Formula; Space group; System; Functional; Remark; Formation energy E_f [eV]
Ca2Mg2CuP3; P6_3/mmc; neutral antisite phosphorus on the copper sublattice, 48-atom supercell, referenced to the pure elements; PBEsol+D3(BJ); doubtful: it includes the strain energy of another functional's geometry; 0.84
BaPt4In; F-43m; neutral indium-site vacancy, 24-atom supercell, referenced to the pure elements; r²SCAN; -; 0.73
InGa6AlSb8; P1; neutral antimony-site vacancy (site 3 of 8), 32-atom supercell, referenced to the pure elements; GGA-PBEsol; -; 2.50
Mg5Y3; Cmmm; neutral Mg vacancy (site 2 of 3), 32-atom cell, Y-rich; BEEF-vdW; doubtful: it includes the strain energy of another functional's geometry; 1.30
Pt2Ni2Cu2Al9; P3m1; neutral platinum-site vacancy (site 1 of 2), 45-atom supercell, referenced to the pure elements; GGA-PBEsol; -; 3.07
Y6Sb5Se; C2/m; neutral yttrium-site vacancy (site 2 of 2), 36-atom supercell, referenced to the pure elements; HSE06; doubtful: it includes the strain energy of another functional's geometry; 3.80
PdTl2F5; P4/mmm; neutral palladium self-interstitial, 32-atom supercell, referenced to the pure elements; r²SCAN; -; 1.09
NbMoSn2S8; Pmm2; neutral antisite niobium on the tin sublattice (site 2 of 2), 24-atom supercell, referenced to the pure elements; LDA; doubtful: it includes the strain energy of another functional's geometry; -2.46
SnGeS2Se2; P3m1; neutral Se-on-S antisite (next to 3 Ge), 24-atom cell, from the pure elements; PBEsol+D3(BJ); doubtful: it includes the strain energy of another functional's geometry; 0.18
La2Pd4Sb3As; P-4m2; neutral antisite palladium on the antimony sublattice (5-fold site), 30-atom supercell, referenced to the pure elements; r²SCAN+SOC; doubtful: it includes the strain energy of another functional's geometry; 2.28
Si2CGe; Pmc2_1; neutral silicon-site vacancy (site 2 of 4), 32-atom supercell, referenced to the pure elements; LDA; doubtful: it includes the strain energy of another functional's geometry; 2.05
Sr3Pd3Si; P-1; neutral silicon-site vacancy, 28-atom supercell, referenced to the pure elements; r²SCAN+D3(BJ)-ATM; -; 2.01
TiSn3S5Se3; P1; neutral Se vacancy (site 1 of 3), 24-atom cell, from the pure elements; SevenNet-l3i5 (machine-learned potential); doubtful: it includes the strain energy of another functional's geometry; 0.85
Al3AsSb2; I-4m2; neutral antimony-site vacancy, 54-atom supercell, referenced to the pure elements; r²SCAN; doubtful; 3.68
Pb5SnSe6; P-3m1; neutral lead-site vacancy (site 2 of 3), 36-atom supercell, referenced to the pure elements; GGA-PBEsol; -; 1.82
Sn3GeSSe7; P3m1; neutral tin-site vacancy (site 1 of 3), 48-atom supercell, referenced to the pure elements; PET-MAD-S 1.6+D3(BJ) (machine-learned potential); -; 2.68